Calculated properties

With r2SCAN+rVV10 on rescaled r2SCAN geometries, we obtain for argon diffusing interstitially in Ta2N (ditantalum nitride) (P-31m, No. 162) (remark: not checked against measurements; the lowest interstitial has a host atom off its site, which may take a high barrier to reach; in the undisturbed crystal it would dissolve less, bind to vacancies more strongly and perhaps move faster; the small cell strains the saddle, raising its energy) a migration barrier for diffusion within the (001) plane (without zero-point energy) of 0.99 eV and a migration barrier for diffusion within the (001) plane (with zero-point energy from r2SCAN) of 0.98 eV.

With HSE06 on r2SCAN geometries, we obtain for Mo on Si's site at the 30° Shockley partial in Si (Fd-3m) (Burgers vector 1/6⟨112⟩, line along ⟨110⟩, glide plane (111), core structure: glide set, with its core atoms paired along the line, one defect per 15.4 Å of line) (remark: not checked against measurements) a most stable charge state (at the core, Fermi level at mid-gap) of 0.00 e, a most stable charge state (in the bulk, Fermi level at mid-gap) of 0.00 e, a transition level above the bulk valence band (+1/0, at the core) of 0.44 eV, a transition level above the bulk valence band (0/-1, at the core) of 0.75 eV and a transition level above the bulk valence band (0/-1, in the bulk) of 1.12 eV.

With harmonic transition-state theory on r2SCAN+rVV10//rev-vdW-DF2, we obtain for the surface reaction Si3H8_ad → SiH3SiHSiH3_ad + H_ad on Si-terminated MoSi2(112) (tetragonal phase) in the presence of 14.5 coadsorbed F per nm² (slab area 1.24 × 10⁻¹⁴ cm² per cell) (remark: the same calculation in rev-vdW-DF2 missed its lab check on clean surfaces' barriers; the surface itself rearranges; the layer rearranges into a lower form than its reference; the layer has a lower arrangement that the search missed; counts from the reactant's rearranged layer; may include a further rebuilding of the surface) a log10 of the forward rate constant in s⁻¹ (200 °C) of -1.1, a log10 of the forward rate constant in s⁻¹ (300 °C) of 1.2 and a log10 of the forward rate constant in s⁻¹ (400 °C) of 2.8.

With rev-vdW-DF2//r2SCAN+rVV10, we obtain for the reaction AlI* + F* + SiI4(g) → AlI2* + SiFI3(g) at a top Al atom (originally bonded to 5 F) on α-AlF3(11-20) (1.39 nm² cell) (remark: not checked against measurements; a state may be metastable) a reaction energy of the ligand's uptake of 0.45 eV.

Calculations on the band of the wag of CH2 bonded to two C (one mode per cell) at the reacting site before the step O-H* + O-Si(nPr)Cl2* → (O)2Si(nPr)Cl* + HCl (earlier: Si(nPr)Cl3 binds at O-H and loses Cl as HCl) on amorphous SiO2 with 4.1 OH/nm² (computational cell 1.5 nm² in area) with rev-vdW-DF2 (remark: not checked against measurements; one small patch, and a learned potential made the glass) yield an infrared intensity (per cell, field normal to the surface) of 0.2 km/mol.

With RPBE on r2SCAN geometries, we obtain for a recoil event initiated on the aluminum sublattice of AlSb (aluminum antimonide) (F-43m, No. 216) (7.57 eV transferred to an atom coordinated to 4 Sb, single event, 144 atoms per cell, 0 K, initial momentum along [0.34 0.92 -1], 49° off the direction to a bonded atom, Al lying 4.2 Å downrange at a lateral offset of 1.1 Å) (remark: not checked against measurements) a potential energy over the perfect crystal's (at the trajectory's highest frame) of 5.68 eV.

With ωB97M-V with measured sublimation enthalpies, we obtain for the reaction Ir(acac)3(g) + 5/4 CH3OH(g) → Ir(s) + 4 CH3CHO(g) + 5/2 C2H4(g) + 13/4 CO(g) (acac: acetylacetonate) (remark: this method missed its lab check) a reaction enthalpy at 298 K of 4.53 eV.

Calculations on the reaction Si-O + HBr → Si-Br + H-O of one molecule with one Si-O bond in amorphous SiO2 with one OH group to six Si (modelled as Si36O75H6) (at one 1.59 Å bond picked as typical, with the attacked Si bonded to 4 O, and the leaving O to 2 Si at an angle of 172° to the bond) with rev-vdW-DF2 on r2SCAN+rVV10 geometries (remark: the same calculation in r2SCAN+rVV10 missed its lab check on reaction energies; the glass is a bond-switching model; the attacked bond doesn't fully break) yield a reaction energy (from the free gas and the empty glass, negative if favourable) of 1.24 eV.

With LAK on r2SCAN geometries, we obtain for an In atom (bonded to 5 O at 2.07 to 2.21 Å) in a-InGaO (In:Ga = 1:2) (non-defective cell, melt-quench realization 8) (remark: such values missed their lab check, which had only other elements; a learned potential made the glass; the sign means little, as η is near 1) a quadrupole coupling C_Q of ¹¹⁵In of -184 MHz.

With B2GP-PLYP-D3(BJ)//ωB97X-D3(BJ), we obtain for the gas-phase dissociative ionization e⁻ + SiH2(SMe) → SiH2 + SMe⁺ (rearranged) + 2 e⁻ (remark: not checked against measurements) a thermochemical threshold energy at 0 K of 10.67 eV.

With DD-PBE0 on r2SCAN geometries, we obtain for nickel interstitial in amorphous Ta3N5 (total cell charge 0, mean over cells of the lowest-energy site) (remark: not checked against measurements; a learned potential made the glass; charge or spin leaves the guest in some cells; an electronic state is unsure) a solution energy (against a free Ni atom) of -4.12 eV.

Calculations on SiF3I adsorbed on Si-terminated ZrSi2(021) (axes c < a < b) with r2SCAN+rVV10//rev-vdW-DF2 (remark: the same calculation in rev-vdW-DF2 missed its lab check on binding energies) yield a harmonic free energy of adsorption at 10 Pa (200 °C) of 0.83 eV, a harmonic free energy of adsorption at 10 Pa (300 °C) of 1.07 eV and a harmonic free energy of adsorption at 10 Pa (400 °C) of 1.31 eV.